r2SCAN+U+rVV10 run on Na2PbMnBr8 in #10 finished: Mn-projected spin moment magnitude from a calculation with spin-orbit coupling = 4.02 μ_B, Br-projected spin moment magnitude from a calculation with spin-orbit coupling = 0.10 μ_B, total spin magnetic moment with spin-orbit coupling = 3.19 μB per formula unit
r2SCAN+U run on AgCuIrO4 in #74 finished: Cu-projected spin moment magnitude from a calculation with spin-orbit coupling = 0.54 μ_B, O-projected spin moment magnitude from a calculation with spin-orbit coupling = 0.05 μ_B, total spin magnetic moment with spin-orbit coupling = 0.02 μB per formula unit
r2SCAN run on Fr3OsO4 in #139 finished: Os-projected spin moment magnitude from a calculation with spin-orbit coupling = 0.33 μ_B, total spin magnetic moment with spin-orbit coupling = 0.97 μB per formula unit
r2SCAN run on SrIrSiO6 in #149 finished: Ir-projected spin moment magnitude from a calculation with spin-orbit coupling = 0.99 μ_B, O-projected spin moment magnitude from a calculation with spin-orbit coupling = 0.16 μ_B